Calculated properties

r²SCAN predicts that a C vacancy with added 4 H near the interface of nitrided SiO2 on the polar faces of 4H-SiC (3.8 Å deep on the 4H-SiC side of interface 1, nitrided SiO2/Si-face 4H-SiC(0001)) (remark: one site in one model; the same calculation in HSE06 missed its lab check) has a transition level above valence band of 4H-SiC (+2/0) of 0.25 eV.